Relaxed structures from a DFT study of W on Ge's site at the 30° Shockley partial in Ge (Fd-3m)

They can include metastable forms and reference structures, such as a clean host or a free molecule. Learned potentials proposed many of the starting structures, and made any amorphous part.

The defect in the dipole's cell (Ge575W, net moment 2 μB), relaxed in r2SCAN:
576
Lattice="21.4749 -19.7064 0.976 20.3655 19.7064 -0.8394 0 0 16.0607" pbc="T T T"
Ge 12.514 9.419 -0.33
Ge 28.777 10.245 -0.291
Ge 17.227 6.144 -0.16
Ge 26.498 6.965 -0.184
Ge 19.525 9.418 -0.151
Ge 26.474 9.414 -0.199
Ge 14.848 10.249 -0.223
Ge 14.866 12.726 -0.214
Ge 17.283 3.686 -0.087
Ge 24.25 3.685 -0.065
Ge 24.193 6.14 -0.13
Ge 19.548 6.959 -0.13
Ge 21.845 10.235 -0.147
Ge 21.851 12.693 -0.122
Ge 17.209 13.527 -0.139
Ge 24.166 13.514 -0.148
Ge 17.261 15.99 -0.074
Ge 24.202 15.971 -0.084
Ge 21.948 2.86 -0.042
Ge 19.603 16.811 -0.04
Ge 19.76 -0.417 0.097
Ge 15.206 0.404 0.08
Ge 22.062 0.404 0.082
Ge 24.563 -3.701 0.25
Ge 19.896 -2.872 0.201
Ge 12.94 -0.431 0.157
Ge 12.973 -2.901 0.287
Ge 26.884 -2.882 0.304
Ge 29.328 -6.966 0.447
Ge 10.748 -6.302 0.455
Ge 10.742 -3.896 0.456
Ge 31.68 -3.644 0.527
Ge 8.412 -7.028 0.576
Ge 31.667 -6.127 0.558
Ge 6.139 -2.896 0.695
Ge 34.036 -2.824 0.865
Ge 6.202 -0.41 0.868
Ge 3.947 0.427 0.96
Ge 41.238 -0.419 1.067
Ge 38.933 0.418 1.098
Ge 4.229 2.885 1.194
Ge 34.22 -0.36 1.266
Ge 6.6 3.683 1.279
Ge 6.646 6.15 1.37
Ge 34.552 3.769 1.474
Ge 34.578 6.207 1.527
Ge 8.996 6.933 1.585
Ge 32.247 3.004 1.723
Ge 29.952 7.025 1.678
Ge 29.941 9.46 1.697
Ge 11.349 10.255 1.655
Ge 9.6 -0.653 1.792
Ge 11.437 2.808 1.756
Ge 13.758 3.668 1.837
Ge 13.714 6.134 1.752
Ge 27.667 6.155 1.813
Ge 16.041 6.961 1.828
Ge 16.027 9.427 1.798
Ge 18.356 10.24 1.85
Ge 25.314 10.23 1.818
Ge 25.312 12.68 1.84
Ge 18.463 2.863 1.947
Ge 25.42 2.866 1.947
Ge 27.712 3.698 1.869
Ge 20.716 6.138 1.889
Ge 23.029 6.956 1.878
Ge 23.003 9.411 1.859
Ge 18.369 12.703 1.872
Ge 20.697 13.52 1.892
Ge 23.069 16.808 1.944
Ge 20.776 3.681 1.954
Ge 20.745 15.979 1.959
Ge 16.298 -0.42 2.141
Ge 23.25 -0.421 2.093
Ge 30.071 -0.406 2.102
Ge 11.751 0.381 2.136
Ge 18.6 0.409 2.104
Ge 25.542 0.411 2.073
Ge 18.748 -16.822 2.169
Ge 21.074 -15.992 2.156
Ge 21.13 -13.533 2.238
Ge 21.07 -3.693 2.221
Ge 16.427 -2.876 2.23
Ge 23.382 -2.875 2.235
Ge 16.52 -12.689 2.294
Ge 23.458 -12.714 2.26
Ge 23.476 -10.252 2.297
Ge 16.523 -10.238 2.326
Ge 18.835 -9.421 2.29
Ge 25.806 -9.44 2.35
Ge 18.813 -6.966 2.281
Ge 25.796 -6.977 2.335
Ge 14.175 -6.164 2.344
Ge 21.126 -6.149 2.275
Ge 14.133 -3.71 2.292
Ge 28.125 -6.158 2.422
Ge 28.086 -3.693 2.351
Ge 9.581 -3.01 2.43
Ge 30.405 -2.835 2.438
Ge 32.225 0.642 2.36
Ge 30.493 -10.289 2.521
Ge 11.896 -9.456 2.451
Ge 11.883 -7.018 2.476
Ge 32.847 -6.97 2.593
Ge 7.255 -6.217 2.603
Ge 7.275 -3.779 2.648
Ge 35.191 -6.165 2.774
Ge 35.238 -3.698 2.846
Ge 7.573 0.372 2.797
Ge 37.603 -2.895 2.929
Ge 2.818 -0.425 2.95
Ge 0.531 0.417 2.993
Ge 37.877 -0.434 3.128
Ge 35.621 0.41 3.186
Ge 7.799 2.82 3.27
Ge 35.696 2.89 3.42
Ge 10.176 6.074 3.63
Ge 33.429 7.018 3.555
Ge 10.172 3.578 3.688
Ge 31.099 3.893 3.693
Ge 31.092 6.299 3.691
Ge 12.512 6.931 3.734
Ge 12.517 9.414 3.69
Ge 28.785 10.251 3.731
Ge 26.505 6.972 3.826
Ge 26.477 9.424 3.816
Ge 14.854 10.234 3.798
Ge 14.878 12.703 3.815
Ge 14.954 2.853 3.89
Ge 28.873 2.894 3.878
Ge 17.275 3.682 3.931
Ge 24.255 3.686 3.949
Ge 17.218 6.143 3.857
Ge 24.2 6.142 3.886
Ge 19.542 6.958 3.886
Ge 19.522 9.419 3.863
Ge 21.843 10.237 3.868
Ge 21.854 12.697 3.891
Ge 17.215 13.516 3.887
Ge 24.174 13.518 3.863
Ge 24.218 15.977 3.925
Ge 21.954 2.863 3.975
Ge 17.271 15.977 3.959
Ge 19.607 16.806 3.985
Ge 19.802 -0.413 4.109
Ge 26.648 -0.416 4.127
Ge 15.085 0.401 4.13
Ge 22.1 0.409 4.098
Ge 28.909 0.425 4.077
Ge 22.214 -16.819 4.154
Ge 17.632 -15.979 4.205
Ge 24.555 -15.991 4.185
Ge 17.599 -3.694 4.239
Ge 19.902 -2.869 4.217
Ge 12.774 -0.455 4.235
Ge 17.669 -13.522 4.28
Ge 24.616 -13.529 4.27
Ge 19.984 -12.703 4.256
Ge 26.957 -12.72 4.342
Ge 19.993 -10.244 4.293
Ge 15.368 -9.419 4.344
Ge 22.313 -9.428 4.301
Ge 15.347 -6.97 4.34
Ge 22.294 -6.97 4.292
Ge 24.616 -6.158 4.326
Ge 17.653 -6.148 4.29
Ge 24.564 -3.699 4.265
Ge 12.975 -2.902 4.309
Ge 26.878 -2.867 4.315
Ge 13.068 -10.258 4.426
Ge 26.985 -10.25 4.371
Ge 29.325 -9.439 4.498
Ge 29.336 -6.956 4.454
Ge 10.7 -6.169 4.481
Ge 10.684 -3.706 4.489
Ge 31.69 -3.606 4.503
Ge 8.404 -7.012 4.598
Ge 31.674 -6.101 4.554
Ge 6.18 -2.929 4.703
Ge 6.388 -0.46 4.816
Ge 34.084 -2.86 4.854
Ge 4.081 0.405 4.926
Ge 32.323 0.642 4.929
Ge 41.244 -0.428 5.133
Ge 34.468 -0.422 5.177
Ge 38.971 0.418 5.182
Ge 4.248 2.874 5.199
Ge 6.612 3.674 5.274
Ge 6.654 6.145 5.374
Ge 34.594 3.785 5.454
Ge 34.595 6.221 5.533
Ge 32.301 2.999 5.588
Ge 9.001 6.933 5.595
Ge 29.951 7.037 5.73
Ge 29.942 9.469 5.732
Ge 11.346 10.267 5.665
Ge 11.405 2.79 5.786
Ge 13.703 6.12 5.774
Ge 27.663 6.169 5.833
Ge 16.034 6.952 5.85
Ge 16.025 9.419 5.823
Ge 25.309 10.232 5.832
Ge 13.74 3.649 5.859
Ge 27.705 3.715 5.873
Ge 20.716 6.14 5.902
Ge 23.028 6.957 5.89
Ge 23 9.412 5.873
Ge 18.357 10.233 5.869
Ge 18.375 12.694 5.893
Ge 25.304 12.68 5.861
Ge 20.702 13.517 5.909
Ge 30.3 -0.355 5.988
Ge 18.467 2.865 5.96
Ge 25.419 2.869 5.968
Ge 20.777 3.684 5.967
Ge 20.754 15.977 5.977
Ge 23.081 16.808 5.957
Ge 16.335 -0.42 6.112
Ge 23.246 -0.417 6.143
Ge 18.627 0.411 6.094
Ge 25.54 0.416 6.133
Ge 18.759 -16.815 6.192
Ge 21.081 -15.983 6.179
Ge 21.073 -3.689 6.239
Ge 16.432 -2.875 6.238
Ge 21.134 -13.524 6.257
Ge 16.535 -12.679 6.303
Ge 23.46 -12.703 6.278
Ge 16.529 -10.23 6.341
Ge 23.482 -10.241 6.313
Ge 18.84 -9.416 6.307
Ge 18.815 -6.962 6.301
Ge 25.81 -6.961 6.348
Ge 21.128 -6.146 6.293
Ge 14.139 -3.711 6.314
Ge 23.385 -2.872 6.252
Ge 11.577 0.355 6.259
Ge 11.898 -9.456 6.437
Ge 25.814 -9.428 6.367
Ge 11.888 -7.02 6.439
Ge 14.182 -6.164 6.353
Ge 28.143 -6.137 6.43
Ge 28.114 -3.663 6.353
Ge 30.446 -2.799 6.431
Ge 30.495 -10.287 6.533
Ge 32.839 -6.952 6.604
Ge 7.247 -6.223 6.633
Ge 9.547 -2.998 6.58
Ge 7.252 -3.786 6.702
Ge 35.19 -6.175 6.791
Ge 35.241 -3.713 6.865
Ge 2.887 -0.424 6.926
Ge 7.385 0.41 6.92
Ge 37.597 -2.892 6.951
Ge 0.599 0.416 6.992
Ge 37.81 -0.423 7.173
Ge 35.542 0.456 7.217
Ge 9.526 -0.646 7.254
Ge 7.761 2.843 7.303
Ge 35.676 2.92 7.438
Ge 10.166 6.08 7.648
Ge 33.441 7.026 7.566
Ge 10.152 3.586 7.71
Ge 31.161 3.744 7.654
Ge 31.144 6.195 7.684
Ge 12.505 6.935 7.748
Ge 12.513 9.419 7.701
Ge 26.491 6.979 7.839
Ge 26.47 9.425 7.829
Ge 14.85 10.24 7.818
Ge 28.776 10.248 7.755
Ge 14.872 12.713 7.842
Ge 14.968 2.852 7.904
Ge 28.883 2.928 7.879
Ge 17.282 3.687 7.945
Ge 17.225 6.146 7.874
Ge 24.191 6.143 7.903
Ge 19.547 6.96 7.902
Ge 19.524 9.419 7.883
Ge 21.844 10.236 7.886
Ge 21.849 12.695 7.912
Ge 17.214 13.518 7.901
Ge 24.165 13.515 7.885
Ge 24.2 15.972 7.95
Ge 29.127 0.488 8.017
Ge 21.947 2.861 7.991
Ge 24.248 3.687 7.963
Ge 17.27 15.979 7.978
Ge 19.611 16.809 8.001
Ge 19.77 -0.414 8.14
Ge 26.818 -0.406 8.114
Ge 15.203 0.404 8.112
Ge 22.077 0.407 8.13
Ge 22.229 -16.818 8.168
Ge 17.629 -15.978 8.224
Ge 24.568 -15.992 8.193
Ge 19.899 -2.869 8.235
Ge 12.936 -0.43 8.188
Ge 17.668 -13.519 8.297
Ge 24.623 -13.53 8.28
Ge 19.985 -12.7 8.274
Ge 19.998 -10.241 8.309
Ge 22.318 -9.422 8.318
Ge 22.305 -6.962 8.306
Ge 17.646 -6.145 8.307
Ge 24.629 -6.147 8.338
Ge 17.594 -3.689 8.256
Ge 24.583 -3.685 8.276
Ge 12.971 -2.901 8.318
Ge 26.91 -2.863 8.325
Ge 26.964 -12.726 8.352
Ge 26.988 -10.253 8.384
Ge 13.055 -10.236 8.44
Ge 15.366 -9.421 8.36
Ge 15.339 -6.972 8.358
Ge 29.326 -9.438 8.51
Ge 29.335 -6.953 8.467
Ge 10.748 -6.3 8.487
Ge 10.74 -3.894 8.487
Ge 31.676 -3.589 8.521
Ge 8.412 -7.025 8.616
Ge 31.668 -6.091 8.574
Ge 6.138 -2.895 8.729
Ge 34.07 -2.881 8.866
Ge 6.196 -0.41 8.903
Ge 3.938 0.427 8.998
Ge 41.278 -0.425 9.131
Ge 34.456 -0.454 9.194
Ge 38.991 0.416 9.187
Ge 4.227 2.884 9.228
Ge 6.598 3.684 9.31
Ge 6.645 6.151 9.4
Ge 34.591 3.777 9.495
Ge 34.595 6.215 9.548
Ge 8.995 6.935 9.615
Ge 32.293 2.991 9.67
Ge 29.975 6.991 9.715
Ge 29.952 9.437 9.733
Ge 11.345 10.266 9.679
Ge 9.596 -0.652 9.822
Ge 11.435 2.808 9.786
Ge 13.712 6.135 9.783
Ge 27.666 6.184 9.835
Ge 16.026 9.426 9.84
Ge 13.756 3.669 9.868
Ge 27.7 3.74 9.873
Ge 20.715 6.138 9.92
Ge 16.04 6.961 9.863
Ge 23.027 6.957 9.909
Ge 23.002 9.412 9.891
Ge 18.356 10.239 9.886
Ge 25.314 10.23 9.851
Ge 18.369 12.702 9.914
Ge 25.312 12.68 9.873
Ge 20.696 13.519 9.929
Ge 18.463 2.863 9.978
Ge 25.426 2.871 9.973
Ge 20.776 3.682 9.985
Ge 20.745 15.978 10.001
Ge 23.069 16.807 9.982
Ge 23.306 -0.414 10.133
Ge 30.201 -0.38 10.13
Ge 18.596 0.409 10.135
Ge 25.627 0.417 10.108
Ge 32.486 0.6 10.08
Ge 18.757 -16.817 10.21
Ge 21.081 -15.988 10.192
Ge 16.294 -0.42 10.172
Ge 11.748 0.381 10.166
Ge 21.135 -13.528 10.272
Ge 16.535 -12.681 10.323
Ge 23.462 -12.71 10.292
Ge 23.482 -10.247 10.327
Ge 18.842 -9.415 10.32
Ge 18.82 -6.96 10.311
Ge 21.135 -6.142 10.305
Ge 14.132 -3.71 10.323
Ge 21.083 -3.685 10.252
Ge 16.426 -2.876 10.261
Ge 23.401 -2.87 10.264
Ge 16.53 -10.232 10.355
Ge 25.812 -9.434 10.38
Ge 25.806 -6.967 10.363
Ge 14.175 -6.164 10.375
Ge 28.138 -6.151 10.448
Ge 28.112 -3.682 10.368
Ge 30.492 -10.285 10.549
Ge 11.898 -9.457 10.481
Ge 11.883 -7.018 10.507
Ge 9.58 -3.009 10.461
Ge 30.438 -2.829 10.486
Ge 32.838 -6.954 10.618
Ge 7.255 -6.217 10.64
Ge 7.275 -3.778 10.682
Ge 35.18 -6.149 10.817
Ge 7.572 0.374 10.828
Ge 35.211 -3.676 10.911
Ge 37.588 -2.891 10.966
Ge 2.821 -0.427 11
Ge 0.534 0.414 11.057
Ge 37.845 -0.43 11.185
Ge 35.565 0.386 11.29
Ge 7.799 2.821 11.3
Ge 35.679 2.873 11.46
Ge 33.438 7.005 11.582
Ge 10.171 3.58 11.719
Ge 31.16 3.774 11.731
Ge 10.175 6.077 11.659
Ge 31.124 6.223 11.723
Ge 12.513 9.42 11.717
Ge 12.51 6.935 11.762
Ge 26.48 9.421 11.848
Ge 14.847 10.245 11.834
Ge 28.791 10.237 11.761
Ge 14.953 2.853 11.921
Ge 28.858 2.953 11.885
Ge 17.219 6.141 11.889
Ge 24.203 6.142 11.914
Ge 19.542 6.957 11.917
Ge 26.508 6.971 11.861
Ge 19.523 9.417 11.896
Ge 21.844 10.236 11.9
Ge 14.863 12.719 11.857
Ge 21.856 12.696 11.924
Ge 17.204 13.524 11.922
Ge 24.175 13.516 11.897
Ge 21.958 2.862 12.003
Ge 17.275 3.68 11.962
Ge 24.261 3.686 11.978
Ge 17.25 15.987 11.999
Ge 24.221 15.974 11.959
Ge 19.591 16.807 12.021
Ge 19.807 -0.415 12.131
Ge 22.109 0.408 12.116
Ge 29.004 0.503 12.13
Ge 22.211 -16.82 12.192
Ge 17.616 -15.983 12.241
Ge 24.552 -15.992 12.22
Ge 19.904 -2.87 12.245
Ge 26.735 -0.431 12.189
Ge 15.08 0.401 12.158
Ge 17.666 -13.526 12.314
Ge 24.614 -13.531 12.303
Ge 19.982 -12.703 12.289
Ge 19.994 -10.243 12.324
Ge 22.316 -9.425 12.332
Ge 22.301 -6.964 12.322
Ge 17.653 -6.15 12.319
Ge 17.599 -3.696 12.268
Ge 24.583 -3.689 12.297
Ge 12.974 -2.903 12.339
Ge 12.77 -0.456 12.264
Ge 26.954 -12.723 12.373
Ge 26.981 -10.254 12.402
Ge 15.367 -9.426 12.374
Ge 15.346 -6.975 12.37
Ge 24.627 -6.152 12.356
Ge 26.919 -2.886 12.353
W 31.614 0.805 12.444
Ge 13.065 -10.268 12.454
Ge 29.319 -9.446 12.528
Ge 29.328 -6.966 12.485
Ge 10.701 -6.171 12.511
Ge 10.684 -3.708 12.519
Ge 8.408 -7.021 12.628
Ge 31.657 -6.115 12.587
Ge 31.679 -3.631 12.554
Ge 6.182 -2.926 12.734
Ge 6.395 -0.459 12.85
Ge 34.002 -2.745 12.869
Ge 4.091 0.405 12.963
Ge 33.919 -0.219 13.054
Ge 41.202 -0.426 13.186
Ge 38.91 0.414 13.248
Ge 4.25 2.874 13.231
Ge 6.613 3.675 13.306
Ge 6.654 6.145 13.405
Ge 34.546 3.761 13.494
Ge 34.577 6.2 13.568
Ge 9.001 6.933 13.625
Ge 32.295 2.834 13.731
Ge 11.344 10.265 13.696
Ge 11.406 2.791 13.816
Ge 13.702 6.122 13.803
Ge 29.967 6.993 13.758
Ge 16.024 9.419 13.85
Ge 29.95 9.437 13.754
Ge 13.74 3.651 13.888
Ge 27.716 3.705 13.932
Ge 20.718 6.138 13.931
Ge 27.667 6.158 13.867
Ge 16.033 6.952 13.879
Ge 23.03 6.955 13.92
Ge 23.002 9.41 13.903
Ge 18.355 10.234 13.898
Ge 25.313 10.226 13.865
Ge 18.373 12.697 13.921
Ge 25.307 12.675 13.892
Ge 20.701 13.517 13.938
Ge 18.468 2.863 13.988
Ge 25.424 2.87 13.997
Ge 20.779 3.682 13.996
Ge 20.752 15.977 14.004
Ge 23.079 16.807 13.986
Ge 16.332 -0.422 14.136
Ge 18.624 0.409 14.114
Ge 18.739 -16.82 14.23
Ge 21.066 -15.987 14.213
Ge 23.247 -0.422 14.154
Ge 25.543 0.416 14.157
Ge 21.126 -13.528 14.29
Ge 16.52 -12.693 14.336
Ge 23.454 -12.707 14.31
Ge 23.478 -10.245 14.344
Ge 18.834 -9.422 14.337
Ge 18.812 -6.967 14.33
Ge 21.126 -6.15 14.322
Ge 14.138 -3.714 14.343
Ge 21.072 -3.693 14.266
Ge 16.431 -2.877 14.266
Ge 23.386 -2.876 14.28
Ge 30.485 -0.412 14.28
Ge 11.58 0.356 14.289
Ge 16.522 -10.241 14.371
Ge 25.809 -9.434 14.398
Ge 25.806 -6.968 14.382
Ge 14.18 -6.168 14.382
Ge 28.112 -3.684 14.409
Ge 11.898 -9.465 14.467
Ge 11.887 -7.027 14.468
Ge 28.14 -6.154 14.467
Ge 30.456 -2.867 14.522
Ge 30.493 -10.288 14.564
Ge 32.832 -6.956 14.634
Ge 9.55 -2.999 14.61
Ge 7.248 -6.223 14.659
Ge 7.254 -3.787 14.729
Ge 35.162 -6.119 14.815
Ge 35.183 -3.633 14.88
Ge 7.394 0.411 14.95
Ge 37.552 -2.868 14.978
Ge 2.886 -0.425 14.954
Ge 0.597 0.415 15.018
Ge 37.6 -0.39 15.184
Ge 35.234 0.453 15.189
Ge 9.532 -0.647 15.286
Ge 7.764 2.844 15.333
Ge 35.627 2.894 15.481
Ge 33.428 7.014 15.601
Ge 10.155 3.587 15.74
Ge 31.152 3.724 15.735
Ge 10.167 6.081 15.679
Ge 31.132 6.177 15.741
Ge 12.506 6.935 15.779
Ge 14.969 2.852 15.932
Ge 28.882 2.871 15.93
Ge 29.03 0.411 16.081
Ge 22.226 -16.82 16.195
Ge 24.565 -15.993 16.222
Ge 26.734 -0.431 16.156
Ge 17.59 -15.994 16.258
Ge 17.649 -13.534 16.329
Ge 24.621 -13.533 16.309
Ge 19.969 -12.71 16.305
Ge 19.988 -10.251 16.34
Ge 22.309 -9.432 16.348
Ge 22.295 -6.973 16.337
Ge 17.642 -6.149 16.336
Ge 17.591 -3.693 16.284
Ge 26.962 -12.73 16.383
Ge 26.984 -10.259 16.416
Ge 15.361 -9.428 16.391
Ge 15.336 -6.977 16.388
Ge 24.617 -6.16 16.371
Ge 13.05 -10.246 16.472
Ge 29.322 -9.447 16.544
